{"formula": "Bi3SbTe6", "sg": "Pm", "case": "two-dimensional structure, 1 layer thick", "xc": "HSE06@PBE", "calculated E_g (direct) [eV]": 1.522}
{"formula": "HfSSe", "sg": "P3m1", "case": "sheet, 4 layers", "xc": "PBE+rVV10L", "electron affinity (EA) [eV]": 5.13}
{"formula": "NbTa", "sg": "Cmmm", "case": "(100) slab, 6.5 Å thick", "xc": "DFT-PBE", "remark": "doubtful: it includes the strain energy of another functional's geometry", "surface energy σ [J m-2]": 2.62}
{"formula": "LaRu2Si2", "sg": "I4/mmm", "case": "V_Ru^{0}, calculated in a cell of 25 atoms", "xc": "DFT-PBE", "average outward displacement of the defect's nearest neighbors [Å]": -0.103, "maximum host-atom displacement [Å]": 0.120}
{"formula": "BiSbSTe2", "case": "Pb_Bi in a sheet, site fraction 1/4", "xc": "DFT-PBEsol", "remark": "doubtful: it includes the strain energy of another functional's geometry", "substitution energy [eV]": 0.60}
{"formula": "schafarzikite-type ZnSb2O4", "case": "Al_Zn, site fraction 1/4", "xc": "MACE-MPA-0 (machine-learned potential)", "substitution energy [eV]": -3.57}
{"formula": "W2Se3Te", "case": "two-dimensional structure", "xc": "DFT-r2SCAN", "calculated energy gap [eV]": 1.50}
{"formula": "delta-WN", "sg": "P-6m2", "case": "(11-20) surface, 10.0 Å film", "xc": "PW91", "remark": "doubtful: it includes the strain energy of another functional's geometry", "surface energy σ [J m-2]": 1.80}
{"formula": "CdZn3S2Se2", "sg": "Cmm2", "case": "Zn_Cd^{0}, 32-atom simulation cell, with respect to the elemental phases", "xc": "DFT-PBEsol", "formation enthalpy [eV]": -0.35}
{"formula": "GaTaC2", "sg": "R3m", "case": "(11-20) slab, 5.2 Å thick", "xc": "PBE0@PBE", "calculated E_g (direct) [eV]": 2.145}
{"formula": "In2Ga3P5", "sg": "Cm", "case": "(010) slab, 8.0 Å thick", "xc": "DFT-PBE", "surface energy σ [J m-2]": 0.63}
{"formula": "BaCa2Sb2", "sg": "P-3m1", "case": "(11-20) surface, 5.1 Å film", "xc": "DFT-PBEsol", "calculated energy gap [eV]": 1.74}